Simulation summary

| Formula | Case | Method | Remark | I_IR per cell (E ⊥ surface) [km/mol] |
|---|---|---|---|---|
| otherwise H-covered Si(110) | band of the symmetric Si-Cl stretch of Cl bonded to Si (one mode per cell) at the reacting site after the step SiH2Cl2(g) → SiHCl2* + H* (at two bonded surface atoms (bare Ge and bare Ge)), 1.3 nm² cell | DFT (PBEsol) | not checked against measurements; the product may have lower forms | 36 |
| amorphous SiO2 with 4.1 OH per nm² | band of the Si-O stretch of OH bonded to Si (mixed with the motion of the slab's own bonds; the higher in wavenumber of 2 such; one mode per cell) at the reacting site before the step O-H* + SiPh(OMe)3 → O-SiPh(OMe)2* + MeOH, 1.5 nm² cell | r2SCAN+rVV10 | not checked against measurements; one small patch, and a learned potential made the glass | 59 |